Simulation summary

r2SCAN-D4/SMD//B3LYP-D4 run on aqueous cleavage of the Si-N bond of SiCl(OH)2-NHSiH3 (a cluster model of nitride with leftover Cl) by HO2⁻ (keeping its O-O bond), 3 further explicit waters, etchant at 1 mol/L, associative path (remark: this method missed its lab check) finished: reactant-complex free energy at 25 °C, referenced to the free reactants = -30.3 kJ/mol, Gibbs free energy of the first transition state (Si-O bond formation) relative to the separated reactants at 25 °C = 12.0 kJ/mol, relative free energy ΔG of the adduct IM1 at 25 °C (separated reactants taken as zero) = -30.2 kJ/mol, relative free energy of the second transition structure (H transfer) at 25 °C, with the sum of the isolated reactants set to zero = 16.2 kJ/mol, Gibbs free energy of the second intermediate (adduct) relative to the separated reactants at 25 °C = -6.4 kJ/mol, Gibbs free energy of TS3 (H transfer) relative to the separated reactants at 25 °C = 10.3 kJ/mol
HSE06 run on HfSiO4 (space group I41/amd), Al on Si's site next to a vacancy of O, charge 0, spin 1/2, about Cs symmetry, nucleus: Hf with 7 O at 2.06 to 2.21 Å, 3.05 Å from the atom with the most spin (remark: the isotropic part lacks core polarization) finished: ¹⁷⁷Hf isotropic hyperfine parameter a_iso = 10.5 MHz, dipolar ¹⁷⁷Hf hyperfine coupling constant T (A∥ = a_iso + 2T) = 4.46 MHz